First-principles data

Task: estimate the r²SCAN result for the antiphase boundary on (112) in CuBe [Pm-3m, No. 221] (1/2[11-1] translation across the fault plane) (remark: rough).
Answer: expansion normal to the fault plane 0.05 Å

Q: What does r²SCAN give for the intrinsic stacking fault on (111) in InAs [F-43m] (with 2×10²⁰ free holes per cm³)?
A: The expansion normal to the fault plane is 0.031 Å.

Task: estimate the r²SCAN result for the intrinsic stacking fault on (111) in Pt [Fm-3m] (under 2% compressive biaxial strain in the plane) (remark: rough).
Answer: expansion normal to the fault plane 0.08 Å

Q: What does r²SCAN give for the intrinsic fault in the (111) stacking of a random fcc Cu0.917Ga0.083 alloy (no solute redistribution) (remark: rough)?
A: The expansion normal to the fault plane is 0.00 Å.

Q: What does r²SCAN give for the twin lamella three spacings thick on (111) in gallium antimonide (GaSb) [F-43m, No. 216] (for the pair of bounding faces)?
A: The expansion normal to the fault plane is 0.025 Å and the fault-induced potential step ΔV (electron potential energy), crossing towards the cation face is -0.017 eV.

Q: What does r²SCAN give for the I2 stacking fault on (0001) in BeO [P63mc] (under 2% tensile biaxial strain in the plane)?
A: The expansion normal to the fault plane is 0.021 Å and the fault-induced potential step ΔV (electron potential energy), crossing towards the cation face is -0.333 eV.

Q: What does r²SCAN give for the antiphase boundary on (110) in zinc sulfide (ZnS) [F-43m, No. 216] (after in-plane rigid-body translation from the ideal configuration)?
A: The expansion normal to the fault plane is 0.13 Å.

Q: What does r²SCAN give for the I3 (T2) stacking fault on (0001) in GaAs [P63mc]?
A: The expansion normal to the fault plane is -0.037 Å and the fault-induced potential step ΔV (electron potential energy), crossing towards the cation face is 0.001 eV.

Q: What does r²SCAN give for the antiphase boundary on (110) in BAs [F-43m] (after sliding sideways from the ideal structure, with 10×10²⁰ free electrons per cm³)?
A: The expansion normal to the fault plane is -0.005 Å.

Q: What does r²SCAN give for the I2 stacking fault on (0001) in a random wurtzite Ga0.833In0.167N alloy (without segregation)?
A: The expansion normal to the fault plane is 0.014 Å.

Task: estimate the r²SCAN result for the intrinsic stacking fault on (111) in gold (Au) [Fm-3m, No. 225] (εzz = −3% (z ∥ plane normal), enthalpy at the corresponding fixed σzz) (remark: rough).
Answer: expansion normal to the fault plane 0.05 Å

Q: What does r²SCAN give for the I2 stacking fault on (0001) in rhenium (Re) [P6_3/mmc, No. 194] (remark: rough)?
A: The expansion normal to the fault plane is 0.01 Å.

Task: estimate the r²SCAN result for the coherent twin boundary on (112) in tantalum (Ta) [Im-3m, No. 229] (after in-plane rigid-body translation from the ideal structure, 3% compressive strain normal to the plane, including work against the constant stress) (remark: rough).
Answer: expansion normal to the fault plane 0.03 Å

Task: estimate the r²SCAN result for the I2 stacking fault on (0001) in ruthenium (Ru) [P6_3/mmc, No. 194] (using a short periodic cell) (remark: rough).
Answer: expansion normal to the fault plane 0.07 Å

Q: What does r²SCAN give for the coherent twin boundary on (111) in silicon carbide (SiC) [F-43m, No. 216] (rotation-type twin, biaxially compressed by 2% in the fault plane)?
A: The expansion normal to the fault plane is 0.007 Å and the fault-induced potential step ΔV (electron potential energy), crossing towards the cation face is 0.108 eV.

Q: What does r²SCAN give for the antiphase boundary on (110) in RhAl [Pm-3m] (with a shift of 1/2[1-11], after sliding sideways from the ideal structure, under 2% compressive biaxial strain in the plane) (remark: rough)?
A: The expansion normal to the fault plane is 0.19 Å.

Task: estimate the r²SCAN result for the inclusion of four hexagonally stacked layers on (111) in palladium (Pd) [Fm-3m, No. 225] (for the pair of bounding faces) (remark: rough).
Answer: expansion normal to the fault plane 0.09 Å

Task: estimate the r²SCAN result for the intrinsic fault in the (111) stacking of a random fcc Cu0.75Zn0.25 alloy (no solute redistribution) (remark: rough).
Answer: expansion normal to the fault plane 0.01 Å

Task: estimate the r²SCAN result for the I1 stacking fault on (0001) in scandium (Sc) [P6_3/mmc, No. 194] (remark: rough).
Answer: expansion normal to the fault plane 0.05 Å

Q: What does r²SCAN give for the I2 stacking fault on (0001) in CdSe [P63mc]?
A: The expansion normal to the fault plane is 0.003 Å and the fault-induced potential step ΔV (electron potential energy), crossing towards the cation face is -0.054 eV.

Task: estimate the r²SCAN result for random-alloy hcp Ru0.833W0.167 with its (0001) plane slipped by half of 1/3[1-100] (no solute redistribution) (remark: rough).
Answer: expansion normal to the fault plane 0.10 Å

Q: What does r²SCAN give for the intrinsic stacking fault on (111) in aluminum antimonide (AlSb) [F-43m, No. 216] (p = 10×10²⁰ cm⁻³)?
A: The expansion normal to the fault plane is 0.038 Å.

Task: estimate the r²SCAN result for the coherent twin boundary on (111) in CdTe [F-43m] (a rotation twin, under 3% tensile strain along the plane's normal, counting the work against that constant stress).
Answer: expansion normal to the fault plane 0.007 Å and fault-induced potential step ΔV (electron potential energy), crossing towards the cation face 0.006 eV

Q: What does r²SCAN give for the intrinsic fault in the (111) stacking of a random fcc Au0.917Pd0.083 alloy (no solute redistribution) (remark: rough)?
A: The expansion normal to the fault plane is 0.05 Å.